Simulation summary

Compound; Space group; System; Method; Remark; Result
manganese diboride (MnB2); P6/mmm, hexagonal; point defect Cu_Mn, site fraction 1/8; LDA; -; "density of states within about 0.4 eV of the Fermi level 0.384 states/eV per atom; spin polarisation near the Fermi level 15.40 %; net spin moment of the cell 3.391 μB; largest spin moment on one atom 2.049 μB"
FeCo3; P4/mmm; (110) surface, 5.3 Å film; MEAM (force field); -; surface energy 2.28 J/m2
SnSi4C5; R3m, rhombohedral; point defect V_Sn⁰, pure-element reservoirs, 40-atom supercell; GGA-PBE; doubtful: it includes the strain energy of another functional's geometry; formation energy 3.46 eV
B2CSe; R3m; neutral B vacancy (3-fold site), 28-atom cell; r²SCAN+rVV10; -; "net spin moment of the cell 1 μB; largest spin moment on one atom 0.170 μB"